Simulation summary

ωB97M-V/C-PCM//B3LYP-D4 predicts that aqueous-phase rupture of the Si–O linkage by the HF2⁻ ion in a silylated oxide or low-permittivity film modeled as the cluster Si(OH)3-OSi(CH3)3 (3 further explicit waters, etchant at 1 mol/L, associative path) (remark: this method missed its lab check) has a Gibbs energy of the reactant complex relative to the separated reactants (25 °C) of 6.9 kJ/mol, a Gibbs energy of the first transition state relative to the separated reactants (Si-F forms and H transfer, 25 °C) of 91.3 kJ/mol, a Gibbs energy of the intermediate relative to the separated reactants (adduct, 25 °C) of 47.7 kJ/mol and a Gibbs energy of the product complex relative to the separated reactants (25 °C) of 12.9 kJ/mol. r²SCAN on r²SCAN+rVV10 geometries gives a Cl atom (bonded to P) of intact adsorbed PCl3 on bare, unpassivated NiSi(010) (space group No. 62, Pnma setting, b shortest) (coverage 0.89 per nm²) (remark: the thin slab distorts; the surface is metastable, as it has a lower form; at best metastable, as a reacted form is lower) a Bader charge of Cl (ground state) of -0.49 e, a Bader charge of Cl (with the core hole, counting its charge) of 0.04 e and an adsorbate's gain of Bader electrons with the core hole (which overstates the charge transfer) of 0.77. rev-vdW-DF2 gives C2H4* → CH2CH* + H* on Al/Ru-terminated RuAl(110) (remark: this method missed its lab check) an activation barrier from the adsorbed reactant of 0.25 eV and an energy of the transition state relative to the gas-phase reactant of -1.12 eV. rev-vdW-DF2 predicts that solid Mn(C14H23)2 (C14H23 has SMILES CC(C)c1cc(C(C)C)c(C(C)C)[cH-]1) (molecular crystal, space group P-1, 1 formula unit per primitive cell) (remark: this method missed its lab check on differences between like compounds; melting and decomposition are ignored; this method overstates metal-organics' vapor pressures, on average over tenfold; this functional's sublimation energies depend on the pseudopotentials) has a log10 of the vapor pressure in Pa (25 °C) of -7.7, a log10 of the vapor pressure in Pa (150 °C) of -0.1, a log10 of the vapor pressure in Pa (200 °C) of 1.8, a log10 of the vapor pressure in Pa (250 °C) of 3.3 and a sublimation temperature at a vapor pressure of 1 Torr of 483 K. LAK on r²SCAN geometries predicts that InSb (F-43m) with Cd on 6.25% of the In sites (9.0×10²⁰ cm⁻³) (periodic array of neutral dopants, at the undoped r2SCAN+rVV10 lattice, no spin-orbit coupling) (remark: the same calculation in HSE06 missed its lab check) has a rise of the absorption edge (undoped host with as many holes in rigid bands) of 0.600 eV, an optical effective mass (undoped host with as many holes in rigid bands) of 0.405 m_e and a unscreened plasma energy (undoped host with as many holes in rigid bands) of 1.75 eV. HSE06 on r²SCAN geometries gives an Ni atom dissolved interstitially in amorphous Si2N2O (mean over cells' lowest sites) (remark: not checked against measurements; a learned potential made the glass; the guest binds to a flaw of the glass in some cells; this method may prefer other sites) a transition level above valence band (0/-1) of 3.03 eV. LDA on r²SCAN+rVV10 geometries predicts that a short-circuited Mo(110)/wurtzite Al0.67Sc0.33N(0001)/Mo(110) capacitor (8 cation planes thick, ordered alloy with zigzag chains of the rarer cation, bcc Mo strained to fit the film, abrupt single-domain model, with Ru in place of the metal of the electrode's first plane at its top interface, polarized away from the top interface) (remark: the same calculation in HSE06 missed its lab check; an electrode reconstructed) has an electron barrier (interface that the polarization points away from) of 1.26 eV, an electron barrier (interface that the polarization points toward) of 1.04 eV, a hole barrier (interface that the polarization points away from) of 1.46 eV and a hole barrier (interface that the polarization points toward) of 1.68 eV. r²SCAN+rVV10 on rescaled r²SCAN geometries predicts that Br_i in scandium trialuminide in Pm-3m, #221 (Br takes a site of Al and pushes that atom out, under 1 bar each of HBr and H2, if no compound forms) (remark: not checked against measurements) has a log10 of the solubility in Br atoms per host atom (100 °C) of -67.1, a log10 of the solubility in Br atoms per host atom (400 °C) of -39.1 and a log10 of the solubility in Br atoms per host atom (800 °C) of -26.0. rev-vdW-DF2 predicts that the reaction Al(CH3)3* → Al(CH3)2* + CH3* on Al/Co-terminated CoAl(110) precovered with 3.3 PF3 per nm² (0.91 nm² cell) (remark: this method puts whole depositions too far uphill; it may split as it lands; an adsorbed state may be short-lived) has a reaction energy (each species adsorbed separately) of -1.04 eV. HSE06 on r²SCAN+rVV10 geometries gives a free-standing (112) slab of tetragonal (P42/nmc) Hf0.5Zr0.5O2 with 8 cation layers (indexed on a 3.6 × 3.6 × 5.2 Å cell, Hf and Zr in alternate planes, with 1 × (O replaced by NH) on each face per 37 Å² cell) (remark: not checked against measurements; it may have no barrier to the lower form; sensitive to the arrangement of H; only metastable; the k-mesh can miss a band edge) an electron affinity (from the bulk band edge, mean of both faces) of 1.27 eV. binary-encounter-Bethe (BEB) theory on G0W0 levels//ωB97X-D3(BJ) predicts that gaseous SeH(NEtMe) (name: (ethylmethylamido)hydridoselenium) (remark: this method missed its lab check) has a peak total electron-impact ionization cross section of 16.2 Å². r²SCAN+rVV10 gives SF6/GaN(0001) with OH and H2O on the top-layer Ga atoms in a 3:1 ratio (coverage 0.95 per nm², intact) (remark: not checked against measurements; the slab has an unscreened polarization field; the surface is metastable, as it has a lower form) an adsorption energy (negative if bound) of -0.24 eV. BEEF-vdW on rev-vdW-DF2 geometries gives an ordered monolayer of the carboxylic acid C9H18O2 (R-COOH → RCOO* + H*, R = octyl, H* on a surface anion) on bare RuO2(110) surface (remark: not checked against measurements; r2SCAN+rVV10's magnetism here may be an artefact; a small difference, which magnifies errors; at one density or more, without spin, though the layer may be magnetic) a reaction energy per added molecule (on going from 2.55 to 3.40 per nm², negative if favourable) of -1.5 eV. DFT (PBEsol) predicts that randomly distributed Ru_Cu substitutional defects in copper dialuminide in I4/mcm, #140 (11.9 per 100 lattice sites, or 36% of the Cu sites) has a density of states at the Fermi level of 0.43 states/(eV atom). r²SCAN+rVV10 predicts that t-PbZr0.5Ti0.5O3(001) (space group P4mm) between TiC(001) electrodes in short circuit (17 cation planes thick, ending in (Zr,Ti)O2, ordered alloy, rock-salt TiC strained to fit the film, abrupt single-domain model) (remark: not checked against measurements; the electrode is strained by up to 7.7%) has an out-of-plane strain in the film's middle (relative to the bulk at the same in-plane lattice) of -0.8 %. PBE0-D3(BJ)//ωB97X-D3(BJ) gives an intermediate in the gas-phase exchange of ligands between RhCl(CO)2 and Ga(CH3)3 to give Rh(CH3)(CO)2 and Ga(CH3)2Cl (singlet, with both the old and the new bonds) (remark: not checked against measurements) an enthalpy at 298 K relative to the separated reactants of -132.9 kJ/mol. r²SCAN+rVV10 predicts that initially bare rutile SnO2(110), after adsorbing 3.1 HF per nm² (1.29 nm² cell) (remark: sensitive to the slab's thickness) has a mean Bader charge (added F bonded to 1 Sn) of -0.75 e and a mean F-Sn bond length (added F bonded to 1 Sn) of 1.961 Å. rev-vdW-DF2 predicts that adsorbed AlH(CH3)2 on Al-terminated Al3Ti(110) carrying 6.4 pre-adsorbed I per nm² (1.4 nm² cell) (remark: this method missed its lab check on clean surfaces; the surface itself rearranges; the layer rearranges into a lower form than its reference; an adsorbed state may be short-lived; the layer has a lower arrangement that the search missed; it binds differently on the clean surface) has a change in adsorption energy from the clean surface (positive if weaker) of 0.52 eV. r²SCAN+rVV10 predicts that the reaction O-H* + O-Hf(OtBu)3* → (O)2Hf(OtBu)2* + tBuOH (later ligand exchange; following O-H* + Hf(OtBu)4 → O-Hf(OtBu)3* + tBuOH; the grafted Hf is bonded to two O of the surface) on hydroxylated monoclinic HfO2(-111) with 2.3×10¹⁴ cm⁻² terminal and 2.3×10¹⁴ cm⁻² bridging OH groups (1.31 nm² cell) (remark: not checked against measurements; may be largely strain) has a reaction energy (to the adsorbed products, before desorption) of 1.25 eV. DFT (r2SCAN) predicts that the (V_C–S_C) defect complex in 4H-silicon carbide (4H polytype, charge 0, C1 symmetry, atom: the defect's S, with 4 Si as neighbours) (remark: the structure may be metastable in r2SCAN) has an on-site force constant (stiffest axis, with all other atoms held) of 20.8 eV/Å², an on-site force constant (middle axis, with all other atoms held) of 19.5 eV/Å² and an on-site force constant (softest axis, with all other atoms held) of 11.9 eV/Å². PBEsol ΔSCF on r²SCAN+rVV10 geometries gives an O atom (in O3Ru; bonded to Ru, and to 2 Si of the surface) of reacted RuO4 (split into O2Ru (on Ge and Si), O (on Ge and Si) and O (on Si)) on Si0.5Ge0.5(100)-(2×1), with one Cl on each dimer atom (coverage 0.82 per nm²) (remark: not checked against measurements; one random arrangement of the alloy; other products may be lower) a core-level O 1s binding-energy shift (relative to O bonded to Ru in gaseous RuO4) of -1.51 eV. ωB97M-V/SMD//B3LYP-D4 gives the wet-etch scission of the Si-N bond in the silicon-rich nitride cluster Si(SiH3)3-NHSiH3 by HF2⁻ (3 further explicit waters, etchant at 1 mol/L, associative path) (remark: this method missed its lab check; no saddle was found, so a constrained structure stands in for it) an electronic energy of the second transition state relative to the separated reactants (Si-N breaks) of -46.9 kJ/mol. detailed balance with unit sticking on optB88-vdW//rev-vdW-DF2 gives HCHO on Al-terminated D0₂₃-ZrAl3(110) (remark: the same calculation in rev-vdW-DF2 missed its lab check on binding energies) a log10 of the desorption rate constant in s⁻¹ (200 °C) of -3.1, a log10 of the desorption rate constant in s⁻¹ (300 °C) of 0.3 and a log10 of the desorption rate constant in s⁻¹ (400 °C) of 2.6. HSE06 on r²SCAN geometries gives a Ga atom (bonded to 4 O; 3.74 Å from the defect) at an O vacancy (charge 0; the missing O was bonded to 3 Ga; nearest metals Ga at 1.6 Å, Ga at 1.6 Å, Ga at 2.7 Å, Ga at 3.1 Å and Ga at 3.6 Å) in non-crystalline Ga2O3 (remark: such values missed their lab check; a learned potential made the glass) a quadrupole coupling C_Q of ⁷¹Ga of -10.4 MHz.